strontium iodide (space group Fm$\bar{3}$m) | DFT-PBEsol | Poisson's ratio (Voigt–Reuss–Hill average): 0.353 | polycrystalline longitudinal sound velocity: 2.787 km/s | isotropic aggregate V$_{S}$: 1.327 km/s | Debye temperature Θ$_{D}$ from the average sound velocity: 128.7 K